Calculated properties

compound, symmetry, system, functional, result
CuPd₂Cd, No. 225, on the lattice of ZnPd2Cu, DFT (r2SCAN), lowest zone-center optical phonon frequency (negative if imaginary) 184.2 cm^-1
ZrAg₃Y₃Te₈, No. 166, on the lattice of Y3In3ZrTe8, DFT-PBEsol, theoretical band gap Eg 0.00 eV